1. diamond cubic Si, Hf in an interstitial position, charge +2, spin 1, about C3v symmetry, nucleus: Si with 4 Si at 2.35 to 2.52 Å and 1 Hf at 2.78 Å, 2.78 Å from the atom with the most spin, mean of 3 alike: hybrid DFT (HSE06) (remark: the ground state is unsure; the isotropic part lacks core polarization) ²⁹Si isotropic hyperfine coupling constant 3.77 MHz, silicon-29 dipolar hyperfine coupling constant (A∥ − A_iso)/2 -2.28 MHz